Calculated properties

With r2SCAN+rVV10, we obtain for the reaction 1/2 F2(g) → F(surface) on F adsorbed on clean Rh(100), coverage 20.9 nm⁻² (1.15 nm² supercell) (remark: this method missed its lab check; a rebuilt layer, which a real surface needn't reach; its electronic state is in doubt; r2SCAN+rVV10's magnetism here may be an artefact) a mean ΔE$_{rxn}$ from zero up to this coverage of -2.55 eV and an incremental reaction energy, averaged from 13.9 per nm² up to this coverage of -2.07 eV.
Calculations on the reaction HCl(g) → HCl(surface, split or whole) on 4H-SiC(000-1) with one H on each top C atom, after adsorbing 3.1 HCl per nm² (0.98 nm² supercell) with HSE06//r2SCAN+rVV10 (remark: r2SCAN+rVV10 missed its lab check on metals; a rebuilt layer, which a real surface needn't reach; on the hexagonally stacked one of this polytype's two terraces) yield a mean ΔE$_{rxn}$ from zero up to this coverage of -0.48 eV and an incremental reaction energy, averaged from 2.0 per nm² up to this coverage of -1.06 eV.
With rev-vdW-DF2//r2SCAN+rVV10, we obtain for the reaction 1/2 H2(g) → H(surface) on initially clean wurtzite ZnO(10-10) surface after adsorption of 4.5 H atoms per nm² (1.34 nm² supercell) (remark: not checked against measurements) a mean ΔE$_{rxn}$ from zero up to this coverage of -0.30 eV and an incremental reaction energy, averaged from 1.5 per nm² up to this coverage of -0.32 eV.
With r2SCAN+rVV10, we obtain for the reaction 1/2 H2(g) → H(surface) on H adsorbed on clean Ag(111), coverage 6.9 nm⁻² (0.86 nm² supercell) (remark: this method missed its lab check) a mean ΔE$_{rxn}$ from zero up to this coverage of 0.08 eV and an incremental reaction energy, averaged from 4.6 per nm² up to this coverage of 0.09 eV.
Calculations on the reaction HI(g) → I(surface) + 1/2 H2(g) on I-covered ZrN(100) at a coverage of 9.5 I atoms/nm², starting from the clean surface (0.84 nm² supercell) with RPBE//r2SCAN+rVV10 (remark: not checked against measurements) yield a mean ΔE$_{rxn}$ from zero up to this coverage of -0.62 eV.
With RPBE//r2SCAN+rVV10, we obtain for the reaction 1/2 N2(g) → N(surface) on N-covered Si(100) at 3.4 N atoms/nm², starting from the clean p(2×2) buckled-dimer surface (1.18 nm² supercell) (remark: r2SCAN+rVV10 missed its lab check on metals; a rebuilt layer, which a real surface needn't reach) a mean ΔE$_{rxn}$ from zero up to this coverage of -0.84 eV and an incremental reaction energy, averaged from 1.7 per nm² up to this coverage of -0.98 eV.
Calculations on the reaction O(surface) + 2 HCl(g) → 2 Cl(surface) + H2O(g) on surface obtained from clean α-Al$_2$O$_3$(1-102) by exchanging 1.6 O/nm² for 2 Cl apiece (1.22 nm² supercell) with HSE06//r2SCAN+rVV10 (remark: not checked against measurements; a rebuilt layer, which a real surface needn't reach) yield a mean ΔE$_{rxn}$ from zero up to this coverage of -1.12 eV and an incremental reaction energy, averaged from 0.8 per nm² up to this coverage of -1.33 eV.
With RPBE//r2SCAN+rVV10, we obtain for the reaction H2O(g) → O(surface) + H2(g) on O adsorbed on clean Ir(100), coverage 20.4 nm⁻² (1.18 nm² supercell) (remark: r2SCAN+rVV10 missed its lab check; a rebuilt layer, which a real surface needn't reach; r2SCAN+rVV10's magnetism here may be an artefact; this coverage is unstable against its neighbours, or a lower structure was missed) a mean ΔE$_{rxn}$ from zero up to this coverage of 1.50 eV.
Calculations on the reaction H(surface) + 1/2 F2(g) → F(surface) + 1/2 H2(g) on germanium (111), monolayer hydrogen-terminated (one H per top Ge atom), after 7.2 H per nm² are replaced by fluorine (1.25 nm² supercell) with rev-vdW-DF2//r2SCAN+rVV10 (remark: r2SCAN+rVV10 missed its lab check on metals) yield a mean ΔE$_{rxn}$ from zero up to this coverage of -2.99 eV.
With HSE06//r2SCAN+rVV10, we obtain for the reaction O(surface) + H2S(g) → S(surface) + H2O(g) on initially bare monoclinic WO3(001), after replacing 5.5 O per nm² by S (1.08 nm² cell) (remark: not checked against measurements) a mean ΔE$_{rxn}$ from zero up to this coverage of 0.36 eV and an incremental reaction energy, averaged from 3.7 per nm² up to this coverage of 0.81 eV.
Calculations on the reaction OH(surface) + HCl(g) → Cl(surface) + H2O(g) on reconstructed hydroxylated tetragonal SrTiO$_3$(001), SrO-terminated, with OH bridging two Sr and lattice OH, after replacing 0.8 OH per nm² by Cl (1.21 nm² supercell) with RPBE//r2SCAN+rVV10 (remark: not checked against measurements) yield a mean ΔE$_{rxn}$ from zero up to this coverage of -1.05 eV.
With r2SCAN+rVV10, we obtain for the reaction 1/2 F2(g) → F(surface) on initially bare Au(111), after adsorbing 10.3 F per nm² (0.87 nm² cell) (remark: this method missed its lab check; a rebuilt layer, which a real surface needn't reach) a mean ΔE$_{rxn}$ from zero up to this coverage of -1.82 eV and an incremental reaction energy, averaged from 6.9 per nm² up to this coverage of -1.73 eV.
With rev-vdW-DF2//r2SCAN+rVV10, we obtain for the reaction H2S(g) → S(surface) + H2(g) on S adsorbed on clean Ru(10-10), coverage 17.4 nm⁻² (0.92 nm² supercell) (remark: r2SCAN+rVV10 missed its lab check; a rebuilt layer, which a real surface needn't reach; r2SCAN+rVV10's magnetism here may be an artefact) a mean ΔE$_{rxn}$ from zero up to this coverage of -1.22 eV.
Calculations on the reaction 1/2 Cl2(g) → Cl(surface) on clean Si$_{0.5}$Ge$_{0.5}$(100)-p(2×2) with asymmetric dimers after uptake of 9.8 Cl/nm² (1.23 nm² supercell) with rev-vdW-DF2//r2SCAN+rVV10 (remark: r2SCAN+rVV10 missed its lab check on metals; a rebuilt layer, which a real surface needn't reach; one random arrangement of the alloy) yield a mean ΔE$_{rxn}$ from zero up to this coverage of -2.05 eV and an incremental reaction energy, averaged from 8.2 per nm² up to this coverage of -1.67 eV.
With HSE06//r2SCAN+rVV10, we obtain for the reaction 1/2 Cl2(g) → Cl(surface) on initially bare GaAs(110), after adsorbing 13.3 Cl per nm² (1.35 nm² cell) (remark: r2SCAN+rVV10 missed its lab check on metals; a rebuilt layer, which a real surface needn't reach) a mean ΔE$_{rxn}$ from zero up to this coverage of -1.44 eV and an incremental reaction energy, averaged from 11.8 per nm² up to this coverage of -1.25 eV.
With RPBE//r2SCAN+rVV10, we obtain for the reaction F(g) → F(surface) on F-covered HfN(100) at a coverage of 4.9 F atoms/nm², starting from the clean surface (0.81 nm² supercell) (remark: not checked against measurements; r2SCAN+rVV10's magnetism here may be an artefact) a mean ΔE$_{rxn}$ from zero up to this coverage of -5.90 eV.
With RPBE//r2SCAN+rVV10, we obtain for the reaction OH(surface) + HCl(g) → Cl(surface) + H2O(g) on GaN(0001), with OH on three in four of the top Ga atoms and H2O on the rest, after replacing 8.6 OH per nm² by Cl (1.05 nm² cell) (remark: not checked against measurements; a rebuilt layer, which a real surface needn't reach; the polar slab has an unscreened field; the starting surface has a lower form) a mean ΔE$_{rxn}$ from zero up to this coverage of -0.30 eV and an incremental reaction energy, averaged from 5.7 per nm² up to this coverage of 0.20 eV.
With HSE06//r2SCAN+rVV10, we obtain for the reaction O(surface) + F2(g) → 2 F(surface) + 1/2 O2(g) on fluorinated m-HfO$_2$(001) (7.6 bridging F nm⁻²) after exchange of 5.7 O nm⁻² for 2 F apiece (1.05 nm² supercell) (remark: not checked against measurements; the starting surface has a lower form) a mean ΔE$_{rxn}$ from zero up to this coverage of -4.43 eV.
Calculations on the reaction HCl(g) → HCl(surface, split or whole) on hexagonal La$_2$O$_3$(0001) dosed from the pristine state to 7.5 adsorbed HCl per nm² (1.20 nm² supercell) with rev-vdW-DF2//r2SCAN+rVV10 (remark: not checked against measurements; a rebuilt layer, which a real surface needn't reach) yield a mean ΔE$_{rxn}$ from zero up to this coverage of -2.01 eV and an incremental reaction energy, averaged from 5.8 per nm² up to this coverage of -2.10 eV.
Calculations on the reaction NH2(surface) + 1/2 F2(g) → F(surface) + 1/2 N2(g) + H2(g) on β-Si3N4(10-10) with 4.5 NH2 and 4.5 NH per nm², after replacing 3.0 NH2 per nm² by F (1.32 nm² cell) with RPBE//r2SCAN+rVV10 (remark: not checked against measurements) yield a mean ΔE$_{rxn}$ from zero up to this coverage of -3.04 eV.
Calculations on the reaction H2O(g) → O(surface) + H2(g) on initially bare RuAl(110), after adsorbing 4.0 O per nm² (1.00 nm² cell) with RPBE//r2SCAN+rVV10 (remark: r2SCAN+rVV10 missed its lab check; a rebuilt layer, which a real surface needn't reach; r2SCAN+rVV10's magnetism here may be an artefact) yield a mean ΔE$_{rxn}$ from zero up to this coverage of -0.80 eV.
With rev-vdW-DF2//r2SCAN+rVV10, we obtain for the reaction H2S(g) → S(surface) + H2(g) on initially bare Si-Co-Si-trilayer-terminated CoSi$_2$(111) after adsorption of 8.2 S per nm² (1.10 nm² supercell) (remark: not checked against measurements; a rebuilt layer, which a real surface needn't reach) a mean ΔE$_{rxn}$ from zero up to this coverage of -1.21 eV.
Calculations on the reaction N(g) → N(surface) on N adsorbed on clean Nb(110), coverage 19.6 nm⁻² (0.92 nm² supercell) with r2SCAN+rVV10 (remark: this method missed its lab check) yield a mean ΔE$_{rxn}$ from zero up to this coverage of -7.49 eV.
With HSE06//r2SCAN+rVV10, we obtain for the reaction O(surface) + 2 HBr(g) → 2 Br(surface) + H2O(g) on initially bare (110) surface of rutile GeO$_2$ after exchanging 2.8 oxygen atoms per square nanometer for 2 bromine atoms apiece (1.07 nm² supercell) (remark: not checked against measurements; sensitive to the slab's thickness) a mean ΔE$_{rxn}$ from zero up to this coverage of -0.68 eV and an incremental reaction energy, averaged from 1.9 per nm² up to this coverage of -0.23 eV.